DFT results

Within r2SCAN+rVV10 with independent particles and HSE06's gap, where absorption reaches 1 per μm, AsTeI (P3m1, no. 156) (remark: by direct transitions alone, 0.12 eV above the indirect gap) is found to have an optical absorption edge taken at α = 1 μm⁻¹ of 1.55 eV.
Within r2SCAN+rVV10 with independent particles and HSE06's gap, where absorption reaches 1 per μm, HgInGaSe2 (P3m1, no. 156) is found to have an optical absorption edge taken at α = 1 μm⁻¹ of 1.60 eV.
WO2Cl2 (Imm2, no. 44) was studied in an independent-particle absorption spectrum (r2SCAN+D4, shifted to HSE06's gap), where its optical absorption edge taken at α = 1 μm⁻¹ equals 2.89 eV, its high-frequency dielectric constant ε_∞ in the independent-particle approximation equals 4.87, its independent-particle birefringence Δn in the long-wavelength limit equals 0.356, its static refractive index in the independent-particle approximation equals 2.21 and its theoretical blueshift of the optical absorption onset from the electronic band gap equals 0.00 eV.
Ag2TiO3 (C2/m, no. 12) was studied in r2SCAN with independent particles and HSE06's gap, where absorption reaches 1 per μm (remark: by direct transitions alone, 0.20 eV above the indirect gap), where its optical absorption edge taken at α = 1 μm⁻¹ equals 2.60 eV.
BaSn2Te2S (Pm, no. 6) (gap: HSE06, wavelength: 589, thickness: 500) was studied in r2SCAN with independent particles and HSE06's gap, where absorption reaches 1 per μm, where its optical absorption edge taken at α = 1 μm⁻¹ equals 0.80 eV.
Within r2SCAN+rVV10 with independent particles and HSE06's gap, where absorption reaches 1 per μm, ZnAl3ZrN5 (R3m) (remark: by direct transitions alone, 1.08 eV above the indirect gap) is found to have an optical absorption edge taken at α = 1 μm⁻¹ of 3.56 eV.
Within r2SCAN with independent particles and r2SCAN's gap, where absorption reaches 1 per μm, AlGeSe (R-3m) (gap: own, wavelength: 589, thickness: 500) is found to have an optical absorption edge taken at α = 1 μm⁻¹ of 1.76 eV.
Within r2SCAN+rVV10 with independent particles and HSE06's gap, where absorption reaches 1 per μm, Na2WO4 (C2/c, no. 15) (gap: HSE06, wavelength: 278, thickness: 500) (remark: by direct transitions alone, 0.03 eV above the indirect gap) is found to have an optical absorption edge taken at α = 1 μm⁻¹ of 5.50 eV.
Within r2SCAN+rVV10 with independent particles and r2SCAN+rVV10's gap, where absorption reaches 1 per μm, Cs7S4I8 (C222, no. 21) (gap: own, wavelength: 589, thickness: 500) (remark: 0.64 eV above the gap) is found to have an optical absorption edge taken at α = 1 μm⁻¹ of 2.53 eV.
rhombohedral NaAsF6 (gap: own, wavelength: 589, thickness: 500) was studied in r2SCAN with independent particles and r2SCAN's gap, where absorption reaches 1 per μm (remark: by direct transitions alone, 0.49 eV above the indirect gap), where its optical absorption edge taken at α = 1 μm⁻¹ equals 7.18 eV.
Within r2SCAN+rVV10 with independent particles and HSE06's gap, where absorption reaches 1 per μm, rhombohedral graphitic C3N4 (remark: 0.55 eV above the gap) is found to have an optical absorption edge taken at α = 1 μm⁻¹ of 3.35 eV.
Within r2SCAN+rVV10 with independent particles and r2SCAN+rVV10's gap, where absorption reaches 1 per μm, Na5CaSnSb (P-6m2, no. 187) (remark: by direct transitions alone, 0.18 eV above the indirect gap) is found to have an optical absorption edge taken at α = 1 μm⁻¹ of 0.69 eV.